Simulation summary

transition-state theory on rev-vdW-DF2//r2SCAN+rVV10 run on a-Al2O3 (7.2 OH/nm²), reaction O-H* + WCl5 → O-WCl4* + HCl at a full inhibitor layer of acetic acid (bound by AcOH + OH* → C2H3O2* + H2O; 5.4 per nm²), less one molecule per cell,, 1.11 nm² periodic slab, gas held at 10 Pa (remark: not checked against measurements; from a constrained structure, not a true saddle; one patch of a glass that a learned potential made; the reference layer relaxed to a lower form; the slab has a lower form; with estimated vibrations) finished: common logarithm of the net per-site reaction rate in s⁻¹ at 250 °C, competition from other reactions ignored = -17.6, common logarithm of the net per-site reaction rate in s⁻¹ at 400 °C, competition from other reactions ignored = -13.8, common logarithm of the net per-site reaction rate in s⁻¹ at 550 °C, competition from other reactions ignored = -11.3
transition-state theory on ωB97M-V//r2SCAN+rVV10 run on amorphous Si3N4 surface with 4.3 NH2 nm⁻² and 4.3 NH nm⁻², reaction Mo(CO)6 → Mo(CO)5* + CO at a full inhibitor layer of butyltrihydroxysilane (bound by Si(nBu)(OH)3 + NH2* → SiC4H11O3* + NH3; 3.4 per nm²), less one molecule per cell,, 1.16 nm² periodic slab, gas held at 10 Pa (remark: not checked against measurements; from a constrained structure, not a true saddle; its edge-sharing tetrahedra may be unusually reactive; one patch of a glass that a learned potential made; the reference layer relaxed to a lower form; the slab has a lower form; with estimated vibrations) finished: common logarithm of the net per-site reaction rate in s⁻¹ at 150 °C, competition from other reactions ignored = -8.1, common logarithm of the net per-site reaction rate in s⁻¹ at 250 °C, competition from other reactions ignored = -6.6, common logarithm of the net per-site reaction rate in s⁻¹ at 350 °C, competition from other reactions ignored = -5.6
transition-state theory on rev-vdW-DF2//r2SCAN+rVV10 run on a-HfO2 (6.7 OH/nm²), reaction MoCl5 → MoCl4* + Cl* at a full inhibitor layer of bis(dimethylamino)dimethylsilane (bound by SiMe2(NMe2)2 + H* → SiC4H12N* + C2H7N; 1.7 per nm²), 1.19 nm² periodic slab, gas held at 10 Pa (remark: not checked against measurements; a higher saddle may lie on the way; a surface atom is drawn up, over an unknown barrier; an unconfirmed saddle; one patch of a glass that a learned potential made; the product can fall back, so it assumes a further step that takes 1 s; with estimated vibrations) finished: common logarithm of the net per-site reaction rate in s⁻¹ at 250 °C, competition from other reactions ignored = -1.3, common logarithm of the net per-site reaction rate in s⁻¹ at 400 °C, competition from other reactions ignored = -1.6, common logarithm of the net per-site reaction rate in s⁻¹ at 550 °C, competition from other reactions ignored = -3.6
transition-state theory on ωB97M-V//r2SCAN+rVV10 run on a-SiO2 (4.1 OH/nm²), reaction O-H* + Hf(MeCp)2Me(OMe) → O-Hf(MeCp)2Me* + MeOH (Hf(MeCp)2Me(OMe) = methoxo(methyl)bis(methylcyclopentadienyl)hafnium) at a full inhibitor layer of bis(dimethylamino)dimethylsilane (bound by SiMe2(NMe2)2 + H* → SiC4H12N* + C2H7N; 2.1 per nm²), 1.45 nm² periodic slab, gas held at 10 Pa (remark: not checked against measurements; one patch of a glass that a learned potential made; the slab has a lower form; with estimated vibrations) finished: common logarithm of the net per-site reaction rate in s⁻¹ at 150 °C, competition from other reactions ignored = -9.0, common logarithm of the net per-site reaction rate in s⁻¹ at 250 °C, competition from other reactions ignored = -8.4, common logarithm of the net per-site reaction rate in s⁻¹ at 350 °C, competition from other reactions ignored = -8.0
transition-state theory on optB88-vdW//r2SCAN+rVV10 run on clean ruthenium (0001) surface, reaction [C6H13S]* + HfCl4 → Cl* + [C6H13S]HfCl3* at a full inhibitor layer of hexanethiol (bound by HexSH → C6H13S* + ½ H2; 5.7 per nm²), less one molecule per cell,, 1.57 nm² periodic slab, gas held at 10 Pa (remark: not checked against measurements; from a constrained structure, not a true saddle; the product can fall back, so it assumes a further step that takes 1 s; the top may be a constrained point on the way into the layer; with estimated vibrations) finished: common logarithm of the net per-site reaction rate in s⁻¹ at 150 °C, competition from other reactions ignored = -5.4, common logarithm of the net per-site reaction rate in s⁻¹ at 250 °C, competition from other reactions ignored = -6.9, common logarithm of the net per-site reaction rate in s⁻¹ at 350 °C, competition from other reactions ignored = -7.8
transition-state theory on optB88-vdW//r2SCAN+rVV10 run on clean molybdenum (110) surface, reaction Hf(NMe2)4 → C8H23HfN4* + H* (by C-H scission; Hf(NMe2)4 = tetrakis(dimethylamido)hafnium) at a full inhibitor layer of ethanol (bound by EtOH → C2H5O* + ½ H2; 5.9 per nm²), less one molecule per cell,, 1.54 nm² periodic slab, gas held at 10 Pa (remark: not checked against measurements; assumes that the H is carried off; the reference layer relaxed to a lower form; with estimated vibrations) finished: common logarithm of the net per-site reaction rate in s⁻¹ at 150 °C, competition from other reactions ignored = -11.3, common logarithm of the net per-site reaction rate in s⁻¹ at 250 °C, competition from other reactions ignored = -10.4, common logarithm of the net per-site reaction rate in s⁻¹ at 350 °C, competition from other reactions ignored = -9.7
transition-state theory on rev-vdW-DF2//r2SCAN+rVV10 run on clean tungsten (110) surface, reaction Hf(NMe2)4 → Hf(NMe2)3* + NMe2* (Hf(NMe2)4 = tetrakis(dimethylamido)hafnium) at a full inhibitor layer of butylamine (bound by BuNH2 → C4H10N* + ½ H2; 6.1 per nm²), less one molecule per cell,, 1.48 nm² periodic slab, gas held at 10 Pa (remark: not checked against measurements; from a constrained structure, not a true saddle; the final products' energy is unknown; with estimated vibrations) finished: common logarithm of the net per-site reaction rate in s⁻¹ at 150 °C, competition from other reactions ignored = -82.0, common logarithm of the net per-site reaction rate in s⁻¹ at 250 °C, competition from other reactions ignored = -67.7, common logarithm of the net per-site reaction rate in s⁻¹ at 350 °C, competition from other reactions ignored = -57.9
transition-state theory on r2SCAN+rVV10 run on TiN(100) (clean surface), reaction RuO4 → RuO3* + O* at a full inhibitor layer of ethanethiol (bound by EtSH → C2H5S* + ½ H2; 5.0 per nm²), 1.78 nm² periodic slab, gas held at 10 Pa (remark: not checked against measurements; from a constrained structure, not a true saddle; other bonds change too; the adsorbed precursor is ionized, so this holds only at about one per cell; the inhibitors move aside, over an unknown barrier; with estimated vibrations) finished: common logarithm of the net per-site reaction rate in s⁻¹ at 150 °C, competition from other reactions ignored = 4.3, common logarithm of the net per-site reaction rate in s⁻¹ at 250 °C, competition from other reactions ignored = 4.3, common logarithm of the net per-site reaction rate in s⁻¹ at 350 °C, competition from other reactions ignored = 4.2
transition-state theory on optB88-vdW//r2SCAN+rVV10 run on clean copper (111) surface, reaction Ru(tmm)(CO)3 → Ru(tmm)(CO)2* + CO* (Ru(tmm)(CO)3 = tricarbonyl(trimethylenemethane)ruthenium) at a full inhibitor layer of aniline (bound by aniline → C6H6N* + ½ H2; 5.4 per nm²), 1.48 nm² periodic slab, gas held at 10 Pa (remark: not checked against measurements; a higher saddle may lie on the way; a surface atom is drawn up, over an unknown barrier; an unconfirmed saddle; the product can fall back, so it assumes a further step that takes 1 s; with estimated vibrations) finished: common logarithm of the net per-site reaction rate in s⁻¹ at 150 °C, competition from other reactions ignored = -29.5, common logarithm of the net per-site reaction rate in s⁻¹ at 250 °C, competition from other reactions ignored = -26.4, common logarithm of the net per-site reaction rate in s⁻¹ at 350 °C, competition from other reactions ignored = -24.3